{"compound": "thermal Ru ALD recipe on Ru(10-11) with a Ru(C6H6)(CHD) dose, then a dose of O2, then one of H2", "system": "doses: 10 Pa for 2 s then 100 Pa for 10 s then 100 Pa for 10 s, with 5 s purges, chd: 1,3-cyclohexadiene", "method": "a mean-field microkinetic model on rev-vdW-DF2 (worse than guessing on published processes)", "remark": "this model missed its lab check; the model has no sink for the precursor's carbon, so any that stays limits growth; saturation is unsure, as dense layers rebuild the surface; self-limited growth", "net per-cycle Ru growth at 100 °C [atoms/nm²]": 0.39, "net per-cycle Ru growth at 300 °C [atoms/nm²]": 1.4, "net per-cycle Ru growth at 400 °C [atoms/nm²]": 1.8}